{"formula": "RbPrCr2O8", "sg": "P-3m1", "xc": "DFT-r2SCAN", "dNN(Cr–O) [Å]": 1.59, "dNN(Pr–O) [Å]": 2.37, "dNN(Rb–O) [Å]": 3.05}